DFT results

## Al7 Sr2 Zn1 (space group P-4m2)
SevenNet-0 (machine-learned potential) results
GH: 12.64 GPa
modulus of elasticity (Hill average): 34.96 GPa
C11: 70.17 GPa
C12: 27.52 GPa
C13: 45.07 GPa
C33: 79.74 GPa

## CaSiTeO6 (space group P312)
DFT-PBEsol results
GH: 66.34 GPa
modulus of elasticity (Hill average): 168.7 GPa
C11: 301.3 GPa
C12: 121.3 GPa
C13: 56.63 GPa

## MnAl2S2Se2 (space group P1)
DFT-PBEsol results
GH: 20.95 GPa
modulus of elasticity (Hill average): 53.43 GPa
highest spin moment of any atom: 4.134 μ_B
Poisson's ratio νH in the Hill approximation: 0.275
longitudinal acoustic velocity (polycrystalline average): 4.401 km/s
shear sound speed (polycrystalline): 2.452 km/s

## Ni1 Ru1 Sc2 (space group P4/mmm)
DFT-PBEsol results
GH: 63.62 GPa
modulus of elasticity (Hill average): 165.1 GPa
C11: 247.0 GPa
C12: 88.10 GPa
C13: 81.09 GPa
C33: 229.7 GPa

## B6 Ti2 Zr1 (space group R-3m)
DFT-PBEsol results
GH: 253.1 GPa
modulus of elasticity (Hill average): 571.6 GPa
C11: 630.8 GPa
C12: 67.92 GPa
C13: 118.4 GPa
C33: 455.4 GPa

## HfMoCN (space group P-6)
MACE-MPA-0 (machine-learned potential) results
GH: 58.85 GPa
modulus of elasticity (Hill average): 161.5 GPa
C11: 260.7 GPa
C12: 190.0 GPa
C13: 145.4 GPa
C33: 431.3 GPa

## C3 Ge1 Sn4 (space group I-42m)
DFT-PBEsol results
GH: 64.02 GPa
modulus of elasticity (Hill average): 159.2 GPa
C11: 164.9 GPa
C12: 72.60 GPa
C13: 75.35 GPa
C33: 154.7 GPa

## Rb2K3AgO2Te (space group Pmm2)
MACE-MPA-0 (machine-learned potential) results
GH: 10.70 GPa
modulus of elasticity (Hill average): 27.58 GPa
max. Γ phonon freq. (computed cell): 524.1 cm-1
mixing energy relative to Rb5AgO2Te and K5AgO2Te in the P4/mmm structure: 1.666 meV per atom
Poisson's ratio νH in the Hill approximation: 0.288
longitudinal acoustic velocity (polycrystalline average): 3.375 km/s

## TiMo5Al2C4 (space group P3m1)
PET-OMAD-S (machine-learned potential) results
GH: 107.3 GPa
modulus of elasticity (Hill average): 272.9 GPa
C11: 314.1 GPa
C12: 124.1 GPa
C13: 148.8 GPa
C33: 325.8 GPa

## Ga2AsSb (space group P3m1)
PET-OMAD-S (machine-learned potential) results
GH: 29.61 GPa
modulus of elasticity (Hill average): 74.63 GPa
C11: 92.17 GPa
C12: 34.30 GPa
C13: 24.43 GPa
C33: 116.9 GPa

## ordered CsK1.5Na0.5H2Cl (space group C2)
DFT-PBEsol results
GH: 4.11 GPa
modulus of elasticity (Hill average): 11.14 GPa
Poisson's ratio νH in the Hill approximation: 0.356
longitudinal acoustic velocity (polycrystalline average): 2.852 km/s
shear sound speed (polycrystalline): 1.349 km/s

## Ga2 O1 Ti6 (space group Fm-3m)
DFT (LDA) results
GH: 58.37 GPa
modulus of elasticity (Hill average): 156.1 GPa
C11: 195.1 GPa
C12: 142.1 GPa
C44: 98.23 GPa
Poisson's ratio νH in the Hill approximation: 0.337

## Bi1 Nb1 O4 (space group Cm)
DFT-PBEsol results
GH: 30.29 GPa
modulus of elasticity (Hill average): 80.85 GPa
Poisson's ratio νH in the Hill approximation: 0.335
longitudinal acoustic velocity (polycrystalline average): 4.276 km/s
shear sound speed (polycrystalline): 2.132 km/s

## Ga2TaSbO8 (space group Cmmm)
SevenNet-l3i5 (machine-learned potential) results
GH: 89.07 GPa
modulus of elasticity (Hill average): 229.0 GPa
Poisson's ratio νH in the Hill approximation: 0.286
longitudinal acoustic velocity (polycrystalline average): 6.518 km/s
shear sound speed (polycrystalline): 3.570 km/s
Debye temperature from elastic constants: 528.2 K

## Ca1 Mn2 Sb2 (space group P2_1/m)
PET-OMat-S (machine-learned potential) results
remark: doubtful: it relaxed to a cell whose proportions differ from the given one's by over 8%
GH: 23.75 GPa
modulus of elasticity (Hill average): 59.98 GPa
Poisson's ratio νH in the Hill approximation: 0.263
longitudinal acoustic velocity (polycrystalline average): 3.587 km/s
shear sound speed (polycrystalline): 2.035 km/s
Debye temperature from elastic constants: 237.6 K

## Cd1 Pb3 Sn1 Te5 (space group R3m)
PET-OMAD-S (machine-learned potential) results
GH: 16.74 GPa
modulus of elasticity (Hill average): 44.27 GPa
C11: 61.33 GPa
C12: 29.33 GPa
C13: 34.42 GPa
C33: 54.57 GPa